{"formula": "Ta3Au", "sg": "P4/mmm", "case": "(110) surface, 9.5 Å film", "xc": "r2SCAN", "remark": "doubtful", "average DOS within approximately ±0.2 eV of the Fermi level [states/eV per atom]": 0.867}
{"formula": "FeAl3Si2", "sg": "I4cm", "case": "neutral Al vacancy (9-fold site), 24-atom cell", "xc": "AM05", "average DOS within approximately ±0.4 eV of the Fermi level [states/eV per atom]": 0.358}